Calculated properties

Calculations on the Mn-Co-Pd compound MnCoPd2 [Pmmm, orthorhombic] with MACE-MPA-0 (machine-learned potential) (remark: without LO-TO splitting) yield a highest phonon wavenumber at q = 0 (without LO–TO splitting) of 201 1/cm.
With r²SCAN, we obtain for WMoN2 [P3m1] (remark: without LO-TO splitting) a highest phonon wavenumber at q = 0 (without LO–TO splitting) of 725 1/cm.